[DFT-r2SCAN] O vacancy with 2 H atoms added near the interface between amorphous Al2O3 and β-Ga2O3(-201), d_int = 3.1 Å (in a-Al2O3, from interface #1) (remark: one site in one model; one charge is only metastable; its depth differs with its charge; the same calculation in HSE06 missed its lab check): transition level above valence band of β-Ga2O3 (+3/+2) = 0.21 eV
[TASK] interstitial H near the β-Ga2O3(-201)/a-SiO2 interface, 0.1 Å into the β-Ga2O3 from interface 2, bonded to 1 O at charge +1, bonded to 1 Ga at charge -1 (remark: one site in one model; a metastable level in HSE06; the H stays a proton, with its electrons on the stack's own atoms; its depth differs with its charge; the same calculation in HSE06 missed its lab check): transition level above valence band of β-Ga2O3 (0/-1) = 1.68 eV